RuO2(100)/CaF2(110) contact by r2SCAN+rVV10 with HSE06 band edges (remark: this method failed a lab check: a barrier's change between two metals on one substrate) -> electron barrier 4.54 eV, hole barrier 4.95 eV
MgCO3(10−14)/Rh(001) interface by r2SCAN+rVV10 with HSE06 band edges -> electron barrier 2.95 eV
FeCo(110)/BaZrO3(110) contact, lattice match 2 by r2SCAN+rVV10 with HSE06 band edges (remark: this method failed a lab check: a barrier's change between two metals on one substrate) -> electron barrier 0.413 eV, hole barrier 4.27 eV
P63/mmc AuSn(10-11) on P63mc BeO(10-10) by r2SCAN+rVV10 with HSE06 band edges (remark: this method failed a lab check: a barrier's change between two metals on one substrate) -> electron barrier 5.28 eV, hole barrier 4.31 eV
BeTe(110)–Sr interface by r2SCAN with HSE06 band edges (remark: this method failed a lab check: a barrier's change between two contacts on one III–V crystal; this method failed a lab check: a barrier's change between two nitrides or other such compounds on Si or Ge) -> electron barrier 1.04 eV, hole barrier 1.37 eV
Ta3Al2C(100)/AgYTe2(001) contact by r2SCAN+rVV10 with HSE06 band edges (remark: this method failed a lab check: a barrier's change between two metals on one substrate) -> electron barrier 0.512 eV, hole barrier 0.925 eV
CoB(110)/Zn2SnO4(001) [spinel (100)] contact, lattice match 3 by r2SCAN+rVV10 with HSE06 band edges (remark: this method failed a lab check: a barrier's change between two metals on one substrate) -> electron barrier 0.297 eV, hole barrier 2.52 eV
Pm-3m Ti3AlC(100) on Fm-3m NaBr(100) by r2SCAN+rVV10 with HSE06 band edges (remark: this method failed a lab check: a barrier's change between two metals on one substrate) -> electron barrier 0.740 eV, hole barrier 4.60 eV
P63/mmc V2AlC(0001) on I4/mmm SnF4(001) by r2SCAN+rVV10 with HSE06 band edges (remark: this method failed a lab check: a barrier's change between two metals on one substrate) -> electron barrier -0.00242 eV, hole barrier 5.55 eV
Pt(111)–single-layer PtSe2 interface by r2SCAN+rVV10 with HSE06 band edges (remark: this method failed a lab check: a barrier's change between two contacts, against spectra) -> electron barrier 1.18 eV, hole barrier 0.563 eV
Pm-3m TiTc(110) on F-43m ZnS(110) by r2SCAN+rVV10 with HSE06 band edges (remark: this method failed a lab check: a barrier's change between two metals on one substrate) -> electron barrier 0.959 eV, hole barrier 2.44 eV
hexagonal La(0001)/BAs(111)B contact, lattice match 2 by r2SCAN+rVV10 with HSE06 band edges (remark: this method failed a lab check: a barrier's change between two metals on one substrate) -> electron barrier 0.597 eV, hole barrier 1.16 eV
Sc2O3(110)/Zr(0001) interface by r2SCAN+rVV10 with HSE06 band edges -> electron barrier 1.13 eV
hexagonal La(0001)/CdF2(111) contact by r2SCAN+rVV10 with HSE06 band edges (remark: this method failed a lab check: a barrier's change between two metals on one substrate) -> electron barrier 0.484 eV, hole barrier 4.74 eV
Pt3Te4(0001)/CaO2H2(0001) contact by r2SCAN+rVV10 with HSE06 band edges (remark: this method failed a lab check: a barrier's change between two metals on one substrate) -> electron barrier 4.79 eV, hole barrier 1.35 eV
P-62m TaN(10-10) on Fm-3m MgO(100), fit 2 by r2SCAN+rVV10 with HSE06 band edges (remark: this method failed a lab check: a barrier's change between two metals on one substrate) -> electron barrier 2.46 eV